Formula; Symmetry; Case; Functional; Volume [Å³/atom]
Ta2TiSi2C5; P3m1; -; PET-OMAD-S (machine-learned potential); 12.3
NaLiBF5; C2/c; -; PBEsol; 11.7
rhombohedral Hg4Zn3Se2Te5; R3m, #160; (11-20) biaxial strain, ε = +2.4%; HISS+SOC; 31.0
Ge3SeTe2; P3m1; -; r²SCAN; 26.5
trigonal ZnGa2SnO6; P-3m1, #164; -; PBEsol+U+D3(BJ); 11.4
orthorhombic CaCuZn2Sn; Fmm2, #42; -; PET-OMAD-S (machine-learned potential); 19.3
tetragonal Fr2ZnF5; P4/mmm, #123; ε_[110] = +2%, uniaxial; TM; 22.0
cubic Zr3AuN; Pm-3m, #221; -; HSE06; 17.4